Computed values

| compound | symmetry | method | net magnetic moment μ [μB/atom] |
|---|---|---|---|
| La2FeAlO6 | Fm-3m | DFT-LDA | 0.10 |
| RbVO2F2 | #62 | r2SCAN meta-GGA | 0.00 |